Calculated properties

compound, system, functional, remark, quadrupole coupling eQVzz/h of ⁶⁹Ga [MHz], field-gradient asymmetry η, net spin on the atom (in its Voronoi cell) [electrons], net s spin on the atom (in its PAW sphere) [electrons], net p spin on the atom (in its PAW sphere) [electrons], net d spin on the atom (in its PAW sphere) [electrons]
β-Ga2O3, "native O interstitial complexed with a substitutional In impurity at the Ga site, charge -1, spin 1/2, on the Ga site with 6 O at a mean 2.00 Å, about C1 symmetry, nucleus: Ga with 6 O at 1.92 to 2.13 Å, 2.68 Å from the atom with the most spin", HSE06, this charge is never the stable one, 18.6, 0.55, -0.004, -0.001, -0.002, -0.001